Computed values

monoclinic HfO2 in P21/c, C on O's site, on the O site with 3 Hf neighbours at a mean 2.08 Å, net spin 0 μB at charge +2 and 1 μB at charge +1, in a metastable form at charge +2 by DD-r2SCAN (remark: one charge is never the lowest (negative U); the spin is unsure; a lower electronic state was found; such barriers missed their lab check, and real ones can be far lower) => activation barrier for capture of an electron at charge +2, Marcus model 0.95 eV
beta-Ga2O3 in C2/m, vacancy of O next to interstitial H, on the O site with 3 Ga neighbours at a mean 1.91 Å, net spin 1 μB at charge +2 and 0 μB at charge +1, in a metastable form at charge +2 by HSE06 (remark: one charge is never the lowest (negative U); the pair isn't bound at some charges; from an extrapolated curve; such barriers missed their lab check, and real ones can be far lower) => activation barrier for capture of an electron at charge +2, Marcus model 1.66 eV